DFT results

formula, symmetry, system, theory, result, expt.
LiNbS4Sc, No. 10, -, SevenNet-l3i5 (machine-learned potential), min. optical phonon freq. at Γ (imag. as negative) 69.50 cm^-1, -
SeZn, -, -, GW (G₀W₀@PBEsol), calculated bandgap energy 2.05 eV, "band gap = 2.58 eV (298 K, direct)"
3C-CSi, -, -, PBE0, calculated min. direct gap 6.448 eV, "smallest direct gap = 6.0 eV (3C, 298 K)"
IrMoO5, Amm2, -1.6% biaxial strain in the (001) plane, PBE, calculated bandgap energy 0.00 eV, -